| formula | case | functional | remark | VBM weight on layer 6 from the bottom [%] | energy of the conduction band bottom at 0.56 of the Γ-to-K line with the top-side vacuum level set to zero [eV] | contribution of layer 1 from the bottom to the conduction band minimum [%] | contribution of layer 2 from the bottom to the conduction band minimum [%] | contribution of layer 3 from the bottom to the conduction band minimum [%] | contribution of layer 4 from the bottom to the conduction band minimum [%] |
|---|---|---|---|---|---|---|---|---|---|
| a 6-layer stack of WSe2 in AbA BcB CaC BcB CaC AbA stacking | sites lettered from the bottom, anions in capitals | r²SCAN+rVV10 | not checked against measurements | 8 | -3.900 | 12 | 24 | 24 | 26 |